First-principles data

r²SCAN gives ZrRhPdCu in F-43m an electrons per atom (filled shells, Cu 3d) of 9.7 and a band centre from the Fermi level (filled shells, Cu 3d) of -2.66 eV.
r2SCAN+rVV10 predicts that Y₂SeBr₂ in R3̄m has an electrons per atom (filled shells, Y 4d) of 2.1, a band centre from the Fermi level (filled shells, Y 4d) of -3.77 eV, an electrons per atom (filled shells, Se 4p) of 4.5, a band centre from the Fermi level (filled shells, Se 4p) of -5.64 eV, an electrons per atom (filled shells, Br 4p) of 5.3 and a band centre from the Fermi level (filled shells, Br 4p) of -5.48 eV.
r²SCAN gives Rh₆RuMg in P4/mmm an electrons per atom (filled shells, Ru 4d) of 7.1, a band centre from the Fermi level (filled shells, Ru 4d) of -3.18 eV, an electrons per atom (filled shells, Rh 4d) of 8.2 and a band centre from the Fermi level (filled shells, Rh 4d) of -2.84 eV.
r²SCAN gives GaMgCa₄ in C2/c an electrons per atom (filled shells, Ga 4s) of 1.7, a band centre from the Fermi level (filled shells, Ga 4s) of -5.58 eV, an electrons per atom (filled shells, Ga 4p) of 3.4 and a band centre from the Fermi level (filled shells, Ga 4p) of -1.15 eV.